DFT results

pristine Ta(110), surface Ta atom (bonded to 10 Ta, and to N of the adsorbate; level with the adsorbate-free surface's top heavy atom; one of 2 alike) beside the adsorbed product of the step NH3 → NH2* + H* (NH3 dissociates at a bond to H), adsorbed at an areal density of 0.81/nm² by r²SCAN on r²SCAN+rVV10 geometries (remark: the product may have lower forms) => ground-state QTAIM charge of Ta 0.02 e, net Bader charge of the core-ionized tantalum atom, core-hole charge included -0.65 e